DFT results

| Formula | Case | Method | Remark | Result |
|---|---|---|---|---|
| vanadium–copper interface formed by joining the bcc V(110) and fcc Cu(111) surfaces | stack given from the bottom upwards, 5:6 matched surface cells, coherency strain up to 1.9%, azimuthal misorientation 19° between successive crystals' close-packed rows | r2SCAN + Landauer transport | this method missed its lab check; an idealized interface; may not be converged; its magnetic state is unsure | specific resistance for spin-up electrons 2.18 fΩ m²; specific resistance of the spin-down channel 2.11 fΩ m² |
| the aqueous cleavage of the Si-N bond of Si(OH)3-NH2 (a cluster model of silicon nitride) by water | 4 further explicit waters, in pure water, associative path | ωB97M-V/C-PCM//B3LYP-D4 | this method missed its lab check; ωB97M-V's Si-N barriers are far below those from measured etch rates | free energy of activation ΔG<sub>act</sub> (25 °C, max. rise from reactants or any prior minimum) 57.6 kJ mol⁻¹; log10 of the per-bond transition state theory rate in s⁻¹ at 25 °C in pure H2O 2.7 |
| gaseous BF3(NH3)⁺ | doublet, in loosely held pieces, cation of: amminetrifluoroboron | ωB97X-D3(BJ) | - | minimum interatomic separation between B and F 1.299 Å; r(B-N) 4.097 Å |
| F-for-O substitution in amorphous In-Zn oxide with 1 In to every 1 Zn | O site, host d(O–Zn) = 1.97, 1.98, 2.02 Å and d(O–In) = 2.21 Å, E<sub>F</sub> = E<sub>CBM</sub>, μ = ½E(F<sub>2</sub>) and ½E(O<sub>2</sub>) | DD-PBE0 | a learned potential made the glass; not checked against measurements; one site in one model | formation energy at charge +1 -1.29 eV |